{"formula": "BaCu₆Ge₂S₈", "sg": "No. 57", "case": "H interstitial", "xc": "r2SCAN with HSE06 band edges", "trap level Et − Ev (1+/1−) [eV]": 1.21, "trap depth Ec − Et (1+/1−) [eV]": 0.88}
{"formula": "cadmium telluromolybdate", "sg": "No. 113", "case": "Te-on-Cd antisite defect", "xc": "r2SCAN+rVV10 with HSE06 band edges", "remark": "further charges may be stable", "trap level Et − Ev (4+/2+) [eV]": 1.54, "trap depth Ec − Et (4+/2+) [eV]": 2.79}